TaMnAl10 (space group P312) by PBEsol => E_form -0.16 eV atom⁻¹
HfWC2 (space group Fd-3m, #227) by PBEsol (remark: doubtful: it includes the strain energy of another functional's geometry) => E_form -0.50 eV atom⁻¹